Pd6PtGe4 (space group P3m1)
functional: PET-OMat-S (machine-learned potential)
formation energy per atom: -0.40 eV/atom

ZrPd2CoSi4 (space group Pm)
functional: OFR2
remark: doubtful: it includes the strain energy of another functional's geometry
formation energy per atom: -0.50 eV/atom

Mg3Pt3Zn2 (space group Immm)
functional: DFT-HSE06
remark: doubtful: it includes the strain energy of another functional's geometry
formation energy per atom: -0.78 eV/atom

La₄Zn₄Mg₃In (space group Pm, #6)
functional: DFT-PBEsol
formation energy per atom: -0.26 eV/atom